DFT results

Q: What does r2SCAN+rVV10//rev-vdW-DF2 give for SiBr4_ads → SiBr3_ads + Br_ads on silicon-terminated Mo3Si(110) (remark: not checked against measurements)?
A: The reaction energy for separately adsorbed reactants and products is -1.47 eV.